Compound & Symmetry & Case & Functional & Remark & Result \\
\hline
amorphous Ti60Al15N25 & - & melt-quenched & DFT (PBEsol) & a learned potential made the glass & typical distance from Al to the nearest Al 2.68 Å; typical distance from Al to the nearest N 3.18 Å; typical distance from Al to the nearest Ti 2.65 Å; typical distance from N to the nearest N 2.78 Å; typical distance from N to the nearest Ti 2.00 Å; typical distance from Ti to the nearest Ti 2.70 Å \\
a-Nb3Al & - & melt-quench model & DFT (PBEsol) & not fully relaxed; a learned potential made the glass & typical distance from Al to the nearest Al 2.73 Å; typical distance from Al to the nearest Nb 2.70 Å; typical distance from Nb to the nearest Nb 2.70 Å \\
OsAl & Pm-3m & anti-site disordering, LRO parameter η = 0.00 (η = 1 perfectly ordered, η = 0 random), spins initialized parallel & DFT (PBEsol) & the lattice partly rebuilt itself on relaxing; a cell changed shape, which a film might not allow; relaxed without spin & typical distance from Al to the nearest Al 2.66 Å; typical distance from Al to the nearest Os 2.57 Å; typical distance from Os to the nearest Os 2.65 Å \\